| compound | system | method | remark | qB(reacting Ta, TS) from Bader charge analysis [e] | qB(reacting O, TS) from Bader charge analysis [e] | qB(reacting Hf, TS) from Bader charge analysis [e] | qB(reacting Cl, TS) from Bader charge analysis [e] |
|---|---|---|---|---|---|---|---|
| bare cubic TaN(100), distorted | reaction [C2H3O2]* + HfCl4 → Cl* + [C2H3O2]HfCl3* at a full inhibitor layer of acetic acid (bound by AcOH → C2H3O2* + ½ H2; 5.2 per nm²), 1.54 nm² cell | r²SCAN+rVV10 | the ideal slab's distortion is peculiar to this cell | 2.03 | -1.27 | 2.41 | -0.56 |